DFT results

| Crystal | Space group | Theory | Heat of formation [eV atom⁻¹] |
|---|---|---|---|
| Lu2Cu2S2TeSe | No. 8 | HSE06 hybrid DFT | -1.38 |